Simulation summary

| Crystal | Symmetry | System | Theory | Result |
|---|---|---|---|---|
| Nb-Au compound NbAu₂ | I4/mmm, #139 | (001) slab, 12.1-Å-thick slab | r2SCAN | mean NN distance 2.855 angstrom; geometric slab thickness excluding atomic radii 10.10 angstrom; min. internuclear distance 2.849 angstrom |
| L12 Ru₃Nb | - | (311) slab, 7.0-Å-thick slab | r2SCAN | E_vac − EF 4.26 eV |